r²SCAN run on Al₆PAs₂Sb₃ [P3m1] finished: heat of formation = -0.41 eV atom⁻¹
r²SCAN run on LiSi₂As₃ [Imm2] (remark: without LO-TO splitting) finished: ω_max(Γ) = 423 cm^-1
LDA run on PdSiS₃ [C2/m], uniaxial [010] strain of -2.25% finished: E(ε) − E(0) = 4.347 meV/atom, uniaxial stress (+ tensile, − compressive) = -3.189 GPa
r2SCAN+D3(BJ) run on SnPtS₂Te₂ [P2/m], uniaxial [100] strain of -2.4% (remark: without LO-TO splitting) finished: ω_max(Γ) = 313 cm^-1
HSE06 run on NaS [Cmce] finished: computed Eg (direct) = 2.992 eV
EAM (force field) run on Fe₂Co [P-3m1], biaxially strained by +3% in the (0001) plane finished: lowest zone-center optical phonon frequency (negative if imaginary) = 130.8 cm^-1
LDA run on KBiW₂O₈ [I-4] finished: me* = 0.96 mₑ
HSE06 run on SrPdAuSi₂ [I-4m2], uniaxial [110] strain of +2.4% finished: density of states N(E) averaged over approximately EF ± 0.2 eV = 0.337 states/eV per atom
r2SCAN+D3(BJ) run on NbPt [Pmma], -1.6% uniaxial strain along [001] finished: cell volume per atom = 15.9 Å³ per atom
PBEsol run on WFe₂Ni [P4/mmm], at a pressure of 7.5 GPa finished: avg. Fermi velocity vF = 2.750 10⁵ m/s, maximum spin magnetic moment on a single atom = 0.000 μ_B
HSE06 run on ScPdCuZn [F-43m] finished: density of states N(E) averaged over approximately EF ± 0.2 eV = 0.430 states/eV per atom, avg. Fermi velocity vF = 7.580 10⁵ m/s, modulus of rigidity (Hill average) = 30.27 GPa, Hill-averaged Young's modulus = 83.23 GPa, elastic tensor component C11 = 132.1 GPa, elastic tensor component C12 = 100.0 GPa
TASK run on AlCo₃Pt₂ [P2/m], lattice fixed to that of FeCo₃Pt₂ finished: net magnetic moment μ = 0.94 μB per atom
HSE12s run on LaAuGa6 [P4/mmm], at 10 GPa finished: density of states N(E) averaged over approximately EF ± 0.2 eV = 0.179 states/eV per atom
PBEsol run on Ag₂SnTe₃ [Cmc2₁] (remark: doubtful: the gap is so narrow that the bands may be crossed or inverted) finished: computed Eg (direct) = 0.059 eV
SCAN+rVV10 run on CaRhGeSi₂ [I4mm] finished: computed electronic band gap = 0.00 eV
SCAN+rVV10 run on HgI₂Br [P1] finished: cell volume per atom = 37.6 Å³ per atom
optB86b-vdW run on Mg₄PdAu₃Al₂ [C2] (remark: doubtful: it includes the strain energy of another functional's geometry) finished: enthalpy of mixing ΔH_mix from the Immm end members Mg₂Pd₂Al and Mg₂Au₂Al = -8.477 meV/atom
r²SCAN run on In₃Al₄P₄Sb₃ [R3m] finished: lowest zone-center optical phonon frequency (negative if imaginary) = 25.07 cm^-1
PBEsol run on CsRbHCl [R3m], biaxially strained by +0.8% in the (0001) plane (remark: without LO-TO splitting) finished: ω_max(Γ) = 541 cm^-1
r²SCAN run on Mo2GaC MAX phase [P63/mmc] finished: cell parameter a = 3.059 angstrom, c = 13.07 angstrom, mass density = 8.580 g/cm³, mean nearest-neighbour (NN) spacing = 2.273 angstrom; vs experimental value: a = 3.01, c = 13.18 Å (MAX phase), density 8.79 g/cm³ (theoretical density from lattice parameters)
MS1 run on Au3Cu2Ag [C2/m] finished: computed electronic band gap = 0.00 eV
PBEsol run on ZnCd₂Hg₃Te₆ [P3m1] finished: cell volume per atom = 33.3 Å³ per atom
HSE06 run on ordered GeTe₀.₅Se₁.₅ [P-3m1] finished: computed electronic band gap = 0.00 eV
PBEsol run on TiRu₂Al₃ [P4/mmm], lattice fixed to that of TiCo₂Al₃ finished: density of states N(E) averaged over approximately EF ± 0.2 eV = 0.782 states/eV per atom, intraband plasma frequency ωp (isotropic average) = 5.510 eV, intraband plasma energy for polarisation parallel to the basal plane = 5.884 eV, intraband plasma energy for polarisation parallel to the c axis = 4.676 eV, direction-averaged resistivity scaling figure of merit (ρ0λ) = 7.669 10⁻¹⁶ Ω m², ρλ perpendicular to the c-axis = 6.586 10⁻¹⁶ Ω m²
PBEsol run on MgTiF₆ [C2/m] finished: cell volume per atom = 14.3 Å³ per atom
r2SCAN+D3(BJ) run on ZrSe₂I₂ [C2/m], biaxially strained by -1% in the (001) plane finished: cell parameter a = 7.224 angstrom, b = 12.65 angstrom, c = 7.535 angstrom, mass density = 5.181 g/cm³, mean nearest-neighbour (NN) spacing = 2.652 angstrom, minimum first-shell distance around Zr = 2.728 angstrom
PET-OMat-S (machine-learned potential) run on Sc₂Co₃Ga [R-3m], uniaxial [1-100] strain of +1% (remark: without LO-TO splitting) finished: ω_max(Γ) = 333 cm^-1
HSE06 run on LaTiAu₂Ga [I-4m2] finished: elastic tensor component C33 = 127.4 GPa, elastic tensor component C44 = 45.01 GPa, Poisson's ratio (Voigt–Reuss–Hill average) = 0.376, aggregate compressional wave velocity VP = 3.700 km/s, transverse elastic wave velocity in the polycrystal = 1.647 km/s, Debye temperature from elastic constants = 199.5 K
r²SCAN run on Nb₃Ni₂ [I4/mmm] (remark: without LO-TO splitting) finished: ω_max(Γ) = 236 cm^-1
r²SCAN run on CaGeF₆ [Fm-3m] finished: me* = 0.67 mₑ
PBEsol run on ordered LaSc₀.₅In₀.₅N₂ [P4/mmm] finished: cell volume per atom = 15.4 Å³ per atom
PBE0+SOC run on Hg₄Cd₃Se₂Te₅ [R3m] finished: cell volume per atom = 33.3 Å³ per atom